crystal  case  method  remark  result
4H-SiC (P63mc) with As on 2.78% of the C sites (1.3×10²¹ cm⁻³)  periodic array of neutral dopants, site beside 4 Si (hexagonal), at the undoped r2SCAN lattice, site symmetry 3m, no spin-orbit coupling  DFT-r2SCAN  not checked against measurements; another form is close in energy, and other methods may prefer it  doping-induced shift of the lowest sublevel of the split valence band edge -0.432 eV; spectral weight carried by the lowest component of the split valence band maximum 12 %; shift caused by doping in the second lowest of the levels split from the top of the valence band 0.090 eV; second-lowest-sublevel spectral weight of the split valence band edge E<sub>v</sub> 85 %
hexagonal ZnO (P63mc) with Al substituting for 6.25% of the Zn atoms (2.6×10²¹ cm⁻³)  periodic array of neutral dopants, at the undoped r2SCAN lattice, no spin-orbit coupling  TASK on r2SCAN geometries  not checked against measurements  doping-induced shift of the lowest sublevel of the split valence band edge -0.631 eV; spectral weight carried by the lowest component of the split valence band maximum 9 %; shift caused by doping in the second lowest of the levels split from the top of the valence band -0.034 eV; second-lowest-sublevel spectral weight of the split valence band edge E<sub>v</sub> 74 %
N-doped 2H-MoSe<sub>2</sub> (P63/mmc) with 1.56% of Se sites substituted (5.0×10²⁰ cm⁻³)  bulk layered crystal, periodic array of neutral dopants, at the undoped r2SCAN+rVV10 lattice, no spin-orbit coupling  LAK on r2SCAN+rVV10 geometries  not checked against measurements; its carriers are neither clearly free nor bound; the valence band edge is ill-defined  minority-spin VB edge shift (doped − undoped), lowest split level -0.355 eV; spectral weight of the lowest VBM-derived level (minority spin) 32 %; ΔE<sub>VBM</sub> (doped − undoped, 2nd-lowest sublevel, minority spin) 0.257 eV; minority-spin spectral weight of the second-lowest VBM sublevel 65 %
Ge-doped InP (F-43m, 6.1×10²⁰ cm⁻³, 3.12% of P sites substituted)  periodic array of neutral dopants, at the undoped r2SCAN+rVV10 lattice, no spin-orbit coupling  DFT-r2SCAN  not checked against measurements  doping-induced shift of the lowest sublevel of the split valence band edge -0.477 eV; spectral weight carried by the lowest component of the split valence band maximum 15 %; shift caused by doping in the second lowest of the levels split from the top of the valence band 0.172 eV; second-lowest-sublevel spectral weight of the split valence band edge E<sub>v</sub> 84 %
Al-doped 4H-SiC (P6₃mc, 1.0×10²¹ cm⁻³, 2.08% of C sites substituted)  periodic array of neutral dopants, site beside 4 Si (hexagonal), at the undoped r2SCAN lattice, site symmetry 3m, no spin-orbit coupling  HSE06 on r2SCAN geometries  not checked against measurements; another form is close in energy, and other methods may prefer it; the valence band edge is ill-defined  ΔE on doping, lowest split VBM level (majority spin) -0.211 eV; share of the majority-spin VBM spectral weight carried by the lowest split level 71 %; ΔE on doping, 2nd-lowest split VBM level (majority spin) 0.940 eV; 2nd-lowest E<sub>v</sub> sublevel spectral weight (majority spin) 22 %
InGaZnO4 (R3m) with Lu on 25% of the Zn sites (3.1×10²¹ cm⁻³)  crystal with Ga and Zn in separate layers, periodic array of neutral dopants, at the undoped r2SCAN lattice, no spin-orbit coupling  HSE06 on r2SCAN geometries  not checked against measurements; the valence band edge is ill-defined  doping-induced shift of the lowest sublevel of the split valence band edge -0.904 eV; spectral weight carried by the lowest component of the split valence band maximum 26 %; shift caused by doping in the second lowest of the levels split from the top of the valence band -0.735 eV; second-lowest-sublevel spectral weight of the split valence band edge E<sub>v</sub> 14 %; shift on doping of the third-lowest level into which the valence band edge splits -0.359 eV; spectral weight of the third-lowest level into which the valence band edge splits 28 %
2H-WS2 (P63/mmc) with N on 1.56% of the S sites (5.7×10²⁰ cm⁻³)  bulk layered crystal, periodic array of neutral dopants, at the undoped r2SCAN+rVV10 lattice, no spin-orbit coupling  r2SCAN on r2SCAN+rVV10 geometries  not checked against measurements  doping-induced shift of the lowest sublevel of the split valence band edge -0.695 eV; spectral weight carried by the lowest component of the split valence band maximum 12 %; shift caused by doping in the second lowest of the levels split from the top of the valence band 0.137 eV; second-lowest-sublevel spectral weight of the split valence band edge E<sub>v</sub> 86 %
hexagonal GaN (P63mc) with Si substituting for 2.78% of the N atoms (1.2×10²¹ cm⁻³)  periodic array of neutral dopants, at the undoped r2SCAN lattice, no spin-orbit coupling  HSE06 on r2SCAN geometries  not checked against measurements; the valence band edge is ill-defined  ΔE on doping, lowest split VBM level (majority spin) -0.138 eV; share of the majority-spin VBM spectral weight carried by the lowest split level 75 %; ΔE on doping, 2nd-lowest split VBM level (majority spin) 1.055 eV; 2nd-lowest E<sub>v</sub> sublevel spectral weight (majority spin) 18 %
Si<sub>3</sub>Ge:In (P-4m2, 4.17% of Si sites, [In] = 1.5×10²¹ cm⁻³)  ordered alloy, periodic array of neutral dopants, site beside 2 Si and 2 Ge, at the undoped r2SCAN lattice, site symmetry mm2, no spin-orbit coupling  LAK on r2SCAN geometries  not checked against measurements; another form is close in energy, and other methods may prefer it  doping-induced shift of the lowest sublevel of the split valence band edge -0.786 eV; spectral weight carried by the lowest component of the split valence band maximum 8 %; shift caused by doping in the second lowest of the levels split from the top of the valence band 0.279 eV; second-lowest-sublevel spectral weight of the split valence band edge E<sub>v</sub> 42 %; shift on doping of the third-lowest level into which the valence band edge splits 0.356 eV; spectral weight of the third-lowest level into which the valence band edge splits 40 %
heavily In-doped ZnO (P6₃mc) at a doping level of 5.9×10²⁰ cm⁻³ (1.39% of Zn replaced)  periodic array of neutral dopants, at the undoped r2SCAN lattice, no spin-orbit coupling  LAK on r2SCAN geometries  not checked against measurements  doping-induced shift of the lowest sublevel of the split valence band edge -0.251 eV; spectral weight carried by the lowest component of the split valence band maximum 9 %; shift caused by doping in the second lowest of the levels split from the top of the valence band 0.010 eV; second-lowest-sublevel spectral weight of the split valence band edge E<sub>v</sub> 88 %
In-doped 4H-SiC (P6₃mc, 3.0×10²¹ cm⁻³, 6.25% of Si sites substituted)  periodic array of neutral dopants, site beside 4 C (hexagonal), at the undoped r2SCAN lattice, site symmetry 3m, no spin-orbit coupling  HSE06 on r2SCAN geometries  not checked against measurements; another form is close in energy, and other methods may prefer it; its carriers are neither clearly free nor bound; the valence band edge is ill-defined  ΔE on doping, lowest split VBM level (majority spin) -0.340 eV; share of the majority-spin VBM spectral weight carried by the lowest split level 41 %; ΔE on doping, 2nd-lowest split VBM level (majority spin) 0.330 eV; 2nd-lowest E<sub>v</sub> sublevel spectral weight (majority spin) 51 %
4H-SiC (P63mc) with Ge on 2.78% of the C sites (1.3×10²¹ cm⁻³)  periodic array of neutral dopants, site beside 4 Si (quasi-cubic), at the undoped r2SCAN lattice, site symmetry 3m, no spin-orbit coupling  DFT-r2SCAN  not checked against measurements; another form is close in energy, and other methods may prefer it; the valence band edge is ill-defined  doping-induced shift of the lowest sublevel of the split valence band edge -0.236 eV; spectral weight carried by the lowest component of the split valence band maximum 64 %; shift caused by doping in the second lowest of the levels split from the top of the valence band 0.683 eV; second-lowest-sublevel spectral weight of the split valence band edge E<sub>v</sub> 32 %